Calculated properties

Ti3GeO8 (space group No. 115) by r2SCAN+D3(BJ)-ATM → atomic volume 11.2 A^3/atom